Simulation summary

- 4H-SiC [P63mc], P on C's site next to a vacancy of C, 4H polytype, charge 0, spin 1/2, on the hexagonal site of C and the quasi-cubic site of C, about Cs symmetry, nucleus: Si with 3 C at 1.90 to 1.92 Å, with the most spin, mean of 2 alike: HSE06 (remark: this charge is never the stable one) net spin on the atom (in its Voronoi cell) 0.228 electrons, net s spin on the atom (in its PAW sphere) 0.030 electrons, net p spin on the atom (in its PAW sphere) 0.083 electrons, net d spin on the atom (in its PAW sphere) 0.004 electrons
- beta-trisilicon tetranitride [P63/m, #176], Cr_Si center, charge -2, spin 2, about Cs symmetry, nucleus: Si with 4 N at 1.66 to 1.75 Å, 3.11 Å from the atom with the most spin, mean of 2 alike: HSE06 net spin on the atom (in its Voronoi cell) 0.015 electrons, net s spin on the atom (in its PAW sphere) 0.004 electrons, net p spin on the atom (in its PAW sphere) 0.004 electrons, net d spin on the atom (in its PAW sphere) 0.004 electrons
- elemental silicon, Hf_i center, charge +1, spin 3/2, about Td symmetry, nucleus: Si with 4 Si at 2.36 Å, 8.06 Å from the atom with the most spin, mean of 24 alike: r2SCAN on HSE06 geometries net spin on the atom (in its Voronoi cell) 0.005 electrons
- m-hafnium(IV) oxide, C_O–V_O complex, charge +1, spin 1/2, on the O site with 4 Hf at a mean 2.20 Å and the O site with 3 Hf at a mean 2.08 Å, about C1 symmetry, nucleus: Hf with 6 O at 2.05 to 2.23 Å and 1 C at 2.34 Å, 2.34 Å from the atom with the most spin: PBEsol on HSE06 geometries (remark: this charge is never the stable one) net spin on the atom (in its Voronoi cell) 0.044 electrons
- cassiterite (tin(IV) oxide), Fe_Sn center, charge +1, spin 3/2, about D2h symmetry, nucleus: Sn with 6 O at 2.06 to 2.09 Å, 5.86 Å from the atom with the most spin, mean of 4 alike: r2SCAN on HSE06 geometries (remark: the ground state is unsure) net spin on the atom (in its Voronoi cell) 0.001 electrons
- gallium monoarsenide, V_As–V_Ga complex, charge +1, spin 1/2, about Cs symmetry, nucleus: Ga with 4 As at 2.41 to 2.51 Å, 4.6 Å from the atom with the most spin, mean of 2 alike: DD-PBE0 on HSE06 geometries (remark: sensitive to the k-mesh) net spin on the atom (in its Voronoi cell) 0.000 electrons
- diamond-cubic Ge [Fd-3m], N on Ge's site, at the measured lattice, charge 0, spin 1/2, about C3v symmetry, nucleus: Ge with 4 Ge at 2.45 to 2.48 Å, 4.21 Å from the atom with the most spin, mean of 3 alike: PBEsol on HSE06 geometries (remark: probably depends on the cell's size; sensitive to the k-mesh) net spin on the atom (in its Voronoi cell) 0.007 electrons
- quartz (silicon(IV) oxide) [P3221, #154], C_Si–V_O complex, charge +1, spin 1/2, about C1 symmetry, nucleus: Si with 3 O at 1.62 Å, with the most spin: r2SCAN on HSE06 geometries (remark: this charge is never the stable one) net spin on the atom (in its Voronoi cell) 0.690 electrons